Simulation summary

barium cadmium titanium oxide (Ba3CdTi2O8) (P-3m1, trigonal)
functional: r2SCAN shifted to the HSE06 gap
refractive index at 589 nm (across c): 1.94
refractive index at 589 nm (along c): 2.05

ordered Ba0.2Ca0.8Te (C2/m, monoclinic)
functional: r2SCAN+rVV10 shifted to the HSE06 gap
refractive index at 589 nm (along b): 2.61
refractive index at 589 nm (at 54° from a): 2.61
refractive index at 589 nm (at 24° from c): 2.62

Co2Fe3V(PO4)6 (P1, triclinic)
functional: r2SCAN+U shifted to the HSE06 gap
refractive index at 589 nm (at 33° from c): 2.09
refractive index at 589 nm (at 55° from b): 2.18
refractive index at 589 nm (at 52° from a): 2.20

manganese tin tungsten oxide (MnSnWO6) (P-31c, trigonal)
functional: r2SCAN+U shifted to the HSE06 gap
refractive index at 589 nm (across c): 2.36
refractive index at 589 nm (along c): 2.20

KCu2VBr8 (P-1)
functional: r2SCAN+rVV10 shifted to the HSE06 gap
refractive index at 589 nm (at 9° from b): 1.47
refractive index at 589 nm (at 19° from a): 2.14
refractive index at 589 nm (at 30° from c): 2.19

NaAlSeS (Cc, monoclinic)
functional: r2SCAN shifted to the HSE06 gap
refractive index at 589 nm (at 12° from c): 2.09
refractive index at 589 nm (along b): 2.14
refractive index at 589 nm (at 31° from a): 2.16

C4H12F10N2Th2 (P21/c, monoclinic)
functional: r2SCAN+rVV10 shifted to the HSE06 gap
refractive index at 589 nm (along b): 1.57
refractive index at 589 nm (at 27° from c): 1.58
refractive index at 589 nm (at 42° from a): 1.58

K2BaCeS4 (Imma)
functional: r2SCAN+rVV10 shifted to the HSE06 gap
refractive index at 589 nm (along a): 2.60
refractive index at 589 nm (along b): 2.29
refractive index at 589 nm (along c): 2.62

Sb4Se3S3 (Pmc21)
functional: r2SCAN+rVV10 shifted to the HSE06 gap
refractive index at 589 nm (along a): 5.56
refractive index at 589 nm (along b): 4.79
refractive index at 589 nm (along c): 4.02

potassium palladium zirconium fluoride (KPdZrF7) (Pnna, orthorhombic)
functional: r2SCAN shifted to the HSE06 gap
refractive index at 589 nm (along a): 1.63
refractive index at 589 nm (along b): 1.56
refractive index at 589 nm (along c): 1.56

cesium rubidium fluoride (Cs2RbF3) (Immm, orthorhombic)
functional: r2SCAN shifted to the HSE06 gap
refractive index at 589 nm (along a): 1.51
refractive index at 589 nm (along b): 1.51
refractive index at 589 nm (along c): 1.50

rubidium indium neptunium chloride (RbIn2NpCl6) (R3, rhombohedral)
functional: r2SCAN+rVV10 shifted to the HSE06 gap
refractive index at 589 nm (across c): 1.86
refractive index at 589 nm (along c): 1.87